* Ca7CuO32Zn24(1 -1 1) surface (P1, triclinic): r²SCAN surface energy 0.84 J/m2
* CaCoOTe (P6_3mc, hexagonal): r2SCAN+rVV10 energy of formation -1.55 eV/atom
* AgCuS (Pnma), (010) surface: r²SCAN (remark: perhaps lowered by a distortion) surface energy 0.33 J/m2
* AgKSn (I4/mmm, tetragonal): r2SCAN+rVV10 energy of formation -0.20 eV/atom
* orthorhombic Bi2O5Si (Cmc2_1, orthorhombic): the study of doping limits (r2SCAN, against HSE06's band edges) n-type doping limit below the conduction-band bottom 0.69 eV, p-type doping limit above the valence-band top 1.22 eV
* Pb3SnZr5 (P6_3/mcm, hexagonal): r²SCAN net moment 0.00 μB/atom
* Ba3N2OZn (P4/mmm, tetragonal): G0W0@r2SCAN (with r2SCAN's spin-orbit coupling added) calculated least direct gap by G0W0 with spin-orbit coupling 1.31 eV, calculated excess of the least direct gap over the band gap by G0W0 with spin-orbit coupling 0.00 eV
* As3Y4(01-18) surface (R-3m, rhombohedral): r²SCAN surface energy 0.74 J/m2